Computed values

clean (001) face of HfO2 in the monoclinic phase, surface O atom (bonded to 2 Hf, and to Hf of the adsorbate; level with the adsorbate-free surface's top heavy atom; one of 2 alike) beside intact adsorbed Hf(NMe2)4, coverage = 0.95/nm2 | r2SCAN on r2SCAN+rVV10 geometries (remark: the surface is metastable, as it has a lower form; partly dissociated, with a bond stretched by over 18%; includes a rearrangement of the slab) | initial-state Bader charge of O (no core hole) -1.32 e | Bader charge of O with the core hole (hole charge included) -0.79 e
C-type yttrium oxide, complex of a F substitutional on O and an Al substitutional on Y, charge state +1, at the Y site coordinated by 6 O at 2.25–2.33 Å | DFT-r2SCAN | Bader charge on a single O atom at 1.9 Å from the defect centre -1.57 e | mean Bader charge on 2 O atoms at 2.0 Å from the defect centre -1.56 e | Bader charge on a single Y atom at 2.6 Å from the defect centre 2.22 e | mean Bader charge on 2 Y atoms at 2.7 Å from the defect centre 2.21 e | Bader charge on a single O atom at 3.3 Å from the defect centre -1.57 e | mean Bader charge on 2 O atoms at 3.4 Å from the defect centre -1.46 e
bare monoclinic ZrO2(-111), surface O atom (bonded to 2 Zr, and to Mo of the adsorbate; 0.1 Å above the adsorbate-free surface's top heavy atom) beside intact adsorbed MoOCl4, coverage 0.75 per nm² | r2SCAN on r2SCAN+rVV10 geometries (remark: partly dissociated, with a bond stretched by over 18%) | initial-state Bader charge of O (no core hole) -1.10 e | Bader charge of O with the core hole (hole charge included) -0.74 e